DFT results

4H-silicon carbide, Mg_Si, 4H polytype, quasi-cubic (k) Si site, q = +1, S = 3/2, near-C3v symmetry by HSE06 (remark: such values missed their lab check; not corrected for spin contamination; values under 150 MHz may be the supercell's) => DSS 89 MHz, magnitude of the zero-field splitting parameter E (spin-spin contribution only) 0.00 MHz